Calculated properties

Crystal  System  Method  Remark  CQ(⁶⁹Ga) [MHz]  Local spin population from Voronoi analysis [electrons]
alpha-GaN  complex formed by O replacing N and a Ga vacancy defect, charge +1, spin 3/2, about Cs symmetry, nucleus: Ga with 4 N at 1.93 to 1.94 Å, 1.93 Å from the atom with the most spin, mean of 2 alike, the lower in isotropic coupling's size of 2 such  r²SCAN on HSE06 geometries  a state with opposed spins is lower; the ground state is unsure  9.77  -0.006